Computed values

crystal	symmetry	method	result
C13H19NO3	P21	r²SCAN + SOC	spin-splitting energy ΔE (VB) 0.00 meV; spin splitting Δ$_{CB}$ 0.00 meV
Ba2MgIn2As4	C2/m	r²SCAN + SOC	spin-splitting energy ΔE (VB) 0.00 meV; linear-in-k valence-band spin-splitting parameter 0.00 eV Å; spin splitting Δ$_{CB}$ 0.00 meV; spin-splitting coefficient α for conduction electrons 0.00 eV Å
monoclinic K$_{2}$RbCs$_{3}$H$_{6}$	C2/m, #12	r²SCAN + SOC	spin-splitting energy ΔE (VB) 0.00 meV; linear-in-k valence-band spin-splitting parameter 0.00 eV Å; spin splitting Δ$_{CB}$ 0.00 meV; spin-splitting coefficient α for conduction electrons 0.00 eV Å
AuSeBr	Pnma	r²SCAN + SOC	spin-splitting energy ΔE (VB) 0.00 meV; linear-in-k valence-band spin-splitting parameter 0.00 eV Å; spin splitting Δ$_{CB}$ 0.00 meV; spin-splitting coefficient α for conduction electrons 0.00 eV Å
orthorhombic GaScSr$_{2}$O$_{5}$	Cmc2$_{1}$, #36	r²SCAN + SOC	spin-splitting energy ΔE (VB) 0.00 meV; spin splitting Δ$_{CB}$ 0.00 meV
Rb3As2Br6Cl3	P-3m1	r²SCAN + SOC	spin-splitting energy ΔE (VB) 0.00 meV; linear-in-k valence-band spin-splitting parameter 0.00 eV Å; spin splitting Δ$_{CB}$ 0.00 meV; spin-splitting coefficient α for conduction electrons 0.00 eV Å
triclinic C$_{13}$H$_{11}$N$_{3}$OS	P$\bar{1}$, #2	r²SCAN + SOC	spin-splitting energy ΔE (VB) 0.00 meV; linear-in-k valence-band spin-splitting parameter 0.00 eV Å; spin splitting Δ$_{CB}$ 0.00 meV; spin-splitting coefficient α for conduction electrons 0.00 eV Å
hexagonal Ba$_{7}$H$_{12}$Cl$_{2}$	P$\bar{6}$, #174	r²SCAN + SOC	spin-splitting energy ΔE (VB) 0.00 meV; spin splitting Δ$_{CB}$ 0.00 meV
NaLi2RhH6	P-3m1	r²SCAN + SOC	spin-splitting energy ΔE (VB) 0.00 meV; linear-in-k valence-band spin-splitting parameter 0.00 eV Å; spin splitting Δ$_{CB}$ 0.00 meV; spin-splitting coefficient α for conduction electrons 0.00 eV Å
cubic Cs$_{3}$Sb	-	r²SCAN + SOC	spin-splitting energy ΔE (VB) 0.00 meV; linear-in-k valence-band spin-splitting parameter 0.00 eV Å; spin splitting Δ$_{CB}$ 0.00 meV; spin-splitting coefficient α for conduction electrons 0.00 eV Å
trigonal CaSr$_{2}$Sb$_{2}$	P$\bar{3}$m1, #164	r²SCAN + SOC	spin-splitting energy ΔE (VB) 0.00 meV; linear-in-k valence-band spin-splitting parameter 0.00 eV Å; spin splitting Δ$_{CB}$ 0.00 meV; spin-splitting coefficient α for conduction electrons 0.00 eV Å
monoclinic GaYRb$_{2}$Si$_{4}$O$_{12}$	C2/c, #15	r²SCAN + SOC	spin-splitting energy ΔE (VB) 0.00 meV; linear-in-k valence-band spin-splitting parameter 0.00 eV Å; spin splitting Δ$_{CB}$ 0.00 meV; spin-splitting coefficient α for conduction electrons 0.00 eV Å